Simulation summary

formula	symmetry	case	functional	density of states N(E) averaged over approximately EF ± 0.2 eV [states/eV per atom]
MgZrNi2	Fm-3m	(110) surface, 8.7 Å film	LDA	0.718
orthorhombic HfPdAu2	Pmmn, no. 59	-	MS0	0.396